Relaxed structures from a DFT study of CH3I adsorbed on Ni/Si-terminated NiSi(010) (axes b < a < c)

They can include metastable forms and reference structures, such as a clean host or a free molecule. Learned potentials proposed many of the starting structures, and made any amorphous part.

A slab (CH3INi40Si40), relaxed in rev-vdW-DF2 with the first 32 atoms held:
85
Lattice="11.2008 0 0 -5.6004 10.3126 0 0 0 25" pbc="T T F"
Ni 1.742 0.04 6
Ni 7.342 0.04 6
Si -0.473 0.931 6
Si 5.128 0.931 6
Ni 1.058 2.618 6
Ni 6.659 2.618 6
Si 3.273 3.509 6
Si 8.873 3.509 6
Ni 1.742 5.196 6
Ni 7.343 5.196 6
Si -0.473 6.087 6
Si 5.128 6.087 6
Ni 1.058 7.774 6
Ni 6.659 7.774 6
Si -2.328 8.666 6
Si 3.273 8.666 6
Si 2.328 1.647 7.682
Si 7.928 1.647 7.682
Ni -1.058 2.538 7.682
Ni 4.542 2.538 7.682
Si 0.473 4.225 7.682
Si 6.073 4.225 7.682
Ni -1.742 5.117 7.682
Ni 3.858 5.117 7.682
Si -3.273 6.803 7.682
Si 2.328 6.803 7.682
Ni -1.058 7.695 7.682
Ni 4.542 7.695 7.682
Si 0.473 9.382 7.682
Si 6.073 9.382 7.682
Ni -1.742 10.273 7.682
Ni 3.858 10.273 7.682
Si -0.452 0.945 9.337
Si 3.261 3.522 9.347
Si 8.862 3.514 9.344
Si -0.464 6.107 9.348
Si 5.143 6.089 9.34
Ni 1.053 7.789 9.348
Ni 6.661 7.787 9.345
Si 3.248 8.67 9.34
Ni 1.755 0.048 9.364
Ni 7.336 0.046 9.374
Si 5.134 0.923 9.363
Ni 1.061 2.632 9.355
Ni 6.651 2.629 9.354
Ni 1.741 5.217 9.372
Ni 7.345 5.204 9.353
Si -2.323 8.673 9.36
Si 2.347 1.639 11.047
Si 7.938 1.661 11.035
Ni -1.08 2.548 11.023
Ni 4.532 2.55 11.014
Si 0.471 4.203 11.032
Si 6.06 4.23 11.037
Ni -1.729 5.127 11.003
Ni 3.867 5.137 11.019
Si -3.291 6.791 11.041
Ni 4.526 7.697 10.979
Si 6.054 9.376 11.024
Ni 3.874 10.293 10.987
Si 2.317 6.839 11.084
Ni -1.083 7.69 11.059
Si 0.494 9.317 11.081
Ni -1.707 10.269 11.073
Ni 1.706 0.076 12.572
Ni 7.382 0.073 12.566
Si 5.247 0.952 12.633
Ni 1.06 2.645 12.582
Ni 6.679 2.675 12.585
Ni 1.755 5.213 12.569
Ni 7.327 5.23 12.59
Si -0.355 6.048 12.609
Ni 6.61 7.804 12.582
Si -2.478 8.643 12.645
Si -0.418 0.914 12.661
Si 3.203 3.477 12.67
Si 8.812 3.509 12.679
Si 5.178 6.057 12.674
Si 3.296 8.67 12.663
Ni 1.124 7.815 12.763
I 0.329 8.692 15.124
H -1.413 6.685 15.635
H 0.243 6.207 16.199
C -0.523 6.987 16.196
H -0.768 7.337 17.203

A slab (CH3INi40Si40), relaxed in rev-vdW-DF2 with the first 32 atoms held:
85
Lattice="11.2008 0 0 -5.6004 10.3126 0 0 0 25" pbc="T T F"
Ni 1.742 0.04 6
Ni 7.342 0.04 6
Si -0.473 0.931 6
Si 5.128 0.931 6
Ni 1.058 2.618 6
Ni 6.659 2.618 6
Si 3.273 3.509 6
Si 8.873 3.509 6
Ni 1.742 5.196 6
Ni 7.343 5.196 6
Si -0.473 6.087 6
Si 5.128 6.087 6
Ni 1.058 7.774 6
Ni 6.659 7.774 6
Si -2.328 8.666 6
Si 3.273 8.666 6
Si 2.328 1.647 7.682
Si 7.928 1.647 7.682
Ni -1.058 2.538 7.682
Ni 4.542 2.538 7.682
Si 0.473 4.225 7.682
Si 6.073 4.225 7.682
Ni -1.742 5.117 7.682
Ni 3.858 5.117 7.682
Si -3.273 6.803 7.682
Si 2.328 6.803 7.682
Ni -1.058 7.695 7.682
Ni 4.542 7.695 7.682
Si 0.473 9.382 7.682
Si 6.073 9.382 7.682
Ni -1.742 10.273 7.682
Ni 3.858 10.273 7.682
Si 5.149 0.945 9.337
Si 3.262 3.514 9.345
Si 8.862 3.521 9.347
Si -0.456 6.088 9.339
Si 5.136 6.107 9.348
Ni 1.061 7.787 9.345
Ni 6.653 7.789 9.348
Si -2.353 8.67 9.339
Ni 1.736 0.046 9.374
Ni 7.356 0.048 9.363
Si -0.467 0.923 9.363
Ni 1.051 2.628 9.354
Ni 6.662 2.632 9.355
Ni 1.745 5.204 9.353
Ni 7.342 5.217 9.372
Si 3.278 8.673 9.361
Si 7.948 1.639 11.048
Si 2.337 1.661 11.035
Ni -1.068 2.549 11.016
Ni 4.521 2.548 11.024
Si 0.46 4.229 11.038
Si 6.071 4.204 11.033
Ni -1.732 5.136 11.018
Ni 3.871 5.128 11.004
Si 2.309 6.792 11.041
Ni -1.072 7.697 10.976
Si 0.455 9.376 11.023
Ni -1.726 10.294 10.986
Si -3.281 6.839 11.082
Ni 4.517 7.691 11.059
Si 6.095 9.317 11.081
Ni 3.893 10.269 11.072
Ni 1.782 0.071 12.567
Ni 7.307 0.075 12.573
Si -0.353 0.949 12.636
Ni 6.66 2.645 12.582
Ni 1.078 2.674 12.586
Ni 1.727 5.23 12.59
Ni 7.356 5.213 12.569
Si 5.246 6.05 12.61
Ni 1.01 7.805 12.582
Si 3.124 8.642 12.647
Si 5.183 0.913 12.66
Si 3.211 3.509 12.679
Si 8.803 3.477 12.67
Si -0.422 6.058 12.674
Si -2.3 8.67 12.66
Ni 6.73 7.814 12.762
I 5.963 8.679 15.132
H 4.313 6.615 15.721
H 6.015 6.176 16.162
C 5.229 6.933 16.226
H 5.044 7.258 17.254

A slab (CH3INi40Si40), relaxed in rev-vdW-DF2 with the first 32 atoms held:
85
Lattice="11.2008 0 0 -5.6004 10.3126 0 0 0 25" pbc="T T F"
Ni 1.742 0.04 6
Ni 7.342 0.04 6
Si -0.473 0.931 6
Si 5.128 0.931 6
Ni 1.058 2.618 6
Ni 6.659 2.618 6
Si 3.273 3.509 6
Si 8.873 3.509 6
Ni 1.742 5.196 6
Ni 7.343 5.196 6
Si -0.473 6.087 6
Si 5.128 6.087 6
Ni 1.058 7.774 6
Ni 6.659 7.774 6
Si -2.328 8.666 6
Si 3.273 8.666 6
Si 2.328 1.647 7.682
Si 7.928 1.647 7.682
Ni -1.058 2.538 7.682
Ni 4.542 2.538 7.682
Si 0.473 4.225 7.682
Si 6.073 4.225 7.682
Ni -1.742 5.117 7.682
Ni 3.858 5.117 7.682
Si -3.273 6.803 7.682
Si 2.328 6.803 7.682
Ni -1.058 7.695 7.682
Ni 4.542 7.695 7.682
Si 0.473 9.382 7.682
Si 6.073 9.382 7.682
Ni -1.742 10.273 7.682
Ni 3.858 10.273 7.682
Ni 7.347 0.048 9.349
Si -0.453 0.936 9.345
Si 8.849 3.517 9.341
Si -0.464 6.106 9.341
Ni 1.06 7.79 9.346
Ni 6.652 7.786 9.348
Si -2.336 8.672 9.344
Si 3.265 8.672 9.341
Ni 1.753 0.048 9.351
Si 5.134 0.937 9.355
Ni 1.073 2.631 9.394
Ni 6.648 2.631 9.364
Si 3.283 3.521 9.361
Ni 1.753 5.203 9.374
Ni 7.333 5.207 9.365
Si 5.13 6.083 9.363
Si 7.944 1.629 11.033
Ni -1.089 2.539 10.999
Si 0.402 4.258 11.012
Ni -1.753 5.143 10.997
Si -3.277 6.825 11.037
Si 2.341 6.818 11.034
Ni -1.082 7.708 11.013
Ni 4.533 7.703 11.014
Si 0.483 9.366 11.041
Si 6.071 9.373 11.031
Ni -1.709 10.267 11.037
Ni 3.883 10.266 11.008
Si 2.355 1.606 11.053
Ni 4.529 2.539 11.061
Si 6.075 4.215 11.072
Ni 3.89 5.134 11.086
Ni 1.006 2.658 12.494
Ni 1.672 5.261 12.545
Ni 7.381 0.047 12.578
Ni 1.727 0.062 12.589
Ni 6.694 2.631 12.586
Si 3.096 3.529 12.588
Si 8.806 3.498 12.649
Ni 7.362 5.252 12.585
Ni 1.059 7.798 12.586
Ni 6.678 7.835 12.601
Si -0.411 0.901 12.655
Si 5.264 0.882 12.656
Si -0.46 6.092 12.689
Si 5.231 6.12 12.676
Si 3.214 8.615 12.69
Si -2.383 8.651 12.692
I 4.328 3.067 15.037
H 2.006 4.341 15.577
H 3.394 5.422 16.03
C 2.961 4.421 16.109
H 2.899 4.067 17.141

A slab (CH3INi40Si40), relaxed in rev-vdW-DF2 with the first 32 atoms held:
85
Lattice="11.2008 0 0 -5.6004 10.3126 0 0 0 25" pbc="T T F"
Ni 1.742 0.04 6
Ni 7.342 0.04 6
Si -0.473 0.931 6
Si 5.128 0.931 6
Ni 1.058 2.618 6
Ni 6.659 2.618 6
Si 3.273 3.509 6
Si 8.873 3.509 6
Ni 1.742 5.196 6
Ni 7.343 5.196 6
Si -0.473 6.087 6
Si 5.128 6.087 6
Ni 1.058 7.774 6
Ni 6.659 7.774 6
Si -2.328 8.666 6
Si 3.273 8.666 6
Si 2.328 1.647 7.682
Si 7.928 1.647 7.682
Ni -1.058 2.538 7.682
Ni 4.542 2.538 7.682
Si 0.473 4.225 7.682
Si 6.073 4.225 7.682
Ni -1.742 5.117 7.682
Ni 3.858 5.117 7.682
Si -3.273 6.803 7.682
Si 2.328 6.803 7.682
Ni -1.058 7.695 7.682
Ni 4.542 7.695 7.682
Si 0.473 9.382 7.682
Si 6.073 9.382 7.682
Ni -1.742 10.273 7.682
Ni 3.858 10.273 7.682
Si -0.457 0.94 9.341
Si 5.142 0.945 9.349
Si 3.26 3.509 9.341
Ni 1.741 5.205 9.343
Ni 7.353 5.207 9.349
Si 5.16 6.088 9.336
Si 3.249 8.679 9.332
Ni 1.754 0.046 9.352
Ni 7.34 0.052 9.359
Ni 1.06 2.631 9.354
Ni 6.664 2.643 9.373
Si 8.869 3.529 9.35
Si -0.476 6.094 9.361
Ni 1.046 7.786 9.358
Ni 6.67 7.784 9.373
Si -2.329 8.655 9.365
Si 7.935 1.634 11.037
Si 2.342 1.653 11.04
Ni -1.068 2.551 11.004
Ni 4.536 2.558 11.021
Si 0.493 4.217 11.042
Ni 3.875 5.122 10.973
Si 2.341 6.796 11.023
Ni 4.523 7.71 10.973
Si 0.454 9.363 11.046
Si 6.054 9.398 11.021
Ni -1.732 10.284 11.016
Ni 3.878 10.286 11.016
Si 6.088 4.26 11.086
Ni -1.718 5.115 11.066
Si -3.296 6.734 11.088
Ni -1.09 7.681 11.071
Ni 6.608 7.819 12.546
Ni 1.718 0.088 12.576
Ni 7.346 0.058 12.573
Ni 6.652 2.635 12.572
Ni 1.072 2.656 12.589
Si 8.772 3.466 12.637
Ni 1.792 5.226 12.584
Ni 1.093 7.805 12.578
Si -2.451 8.673 12.634
Si -0.413 0.933 12.67
Si 5.205 0.9 12.654
Si 3.221 3.479 12.676
Si -0.329 6.058 12.659
Si 5.098 6.1 12.654
Si 3.223 8.638 12.66
Ni 7.267 5.238 12.774
I 8.051 5.724 15.272
H -4.367 8.118 15.496
H 5.67 6.801 15.937
C 6.678 7.202 16.074
H 6.937 7.325 17.129

A slab (CH3INi40Si40), relaxed in rev-vdW-DF2 with the first 32 atoms held:
85
Lattice="11.2008 0 0 -5.6004 10.3126 0 0 0 25" pbc="T T F"
Ni 1.742 0.04 6
Ni 7.342 0.04 6
Si -0.473 0.931 6
Si 5.128 0.931 6
Ni 1.058 2.618 6
Ni 6.659 2.618 6
Si 3.273 3.509 6
Si 8.873 3.509 6
Ni 1.742 5.196 6
Ni 7.343 5.196 6
Si -0.473 6.087 6
Si 5.128 6.087 6
Ni 1.058 7.774 6
Ni 6.659 7.774 6
Si -2.328 8.666 6
Si 3.273 8.666 6
Si 2.328 1.647 7.682
Si 7.928 1.647 7.682
Ni -1.058 2.538 7.682
Ni 4.542 2.538 7.682
Si 0.473 4.225 7.682
Si 6.073 4.225 7.682
Ni -1.742 5.117 7.682
Ni 3.858 5.117 7.682
Si -3.273 6.803 7.682
Si 2.328 6.803 7.682
Ni -1.058 7.695 7.682
Ni 4.542 7.695 7.682
Si 0.473 9.382 7.682
Si 6.073 9.382 7.682
Ni -1.742 10.273 7.682
Ni 3.858 10.273 7.682
Si -0.445 0.94 9.34
Si 8.869 3.527 9.342
Ni 1.752 5.204 9.344
Ni 7.345 5.208 9.347
Si -0.461 6.095 9.344
Si 5.14 6.095 9.338
Ni 1.049 7.786 9.35
Si 3.256 8.669 9.346
Ni 1.756 0.049 9.366
Ni 7.331 0.049 9.395
Si 5.121 0.945 9.359
Ni 1.071 2.632 9.364
Ni 6.652 2.63 9.373
Si 3.274 3.503 9.363
Ni 6.659 7.787 9.351
Si -2.331 8.669 9.358
Si 7.997 1.68 11.016
Ni -1.047 2.564 10.997
Si 0.481 4.246 11.035
Si 6.057 4.238 11.032
Ni -1.716 5.133 11.017
Ni 3.869 5.127 11.006
Si -3.285 6.784 11.044
Si 2.331 6.795 11.032
Ni -1.091 7.685 11.042
Ni 4.519 7.684 11.007
Si 6.054 9.364 11.033
Ni 3.889 10.277 10.996
Si 2.327 1.643 11.073
Ni 4.512 2.553 11.086
Si 0.446 9.337 11.052
Ni -1.728 10.277 11.058
Ni 7.395 0.075 12.494
Ni 6.726 2.685 12.55
Ni 1.705 0.058 12.583
Si -0.407 0.926 12.644
Si 5.305 0.949 12.581
Ni 1.041 2.678 12.587
Ni 7.335 5.215 12.587
Ni 1.727 5.255 12.601
Ni 1.075 7.797 12.589
Ni 6.615 7.782 12.577
Si -2.472 8.621 12.648
Si 3.177 3.54 12.688
Si 8.859 3.514 12.689
Si 5.178 6.037 12.686
Si -0.411 6.073 12.69
Si 3.212 8.631 12.662
I 4.066 0.492 15.028
H 6.392 1.759 15.567
H 5.008 2.856 15.99
C 5.433 1.854 16.089
H 5.485 1.517 17.128
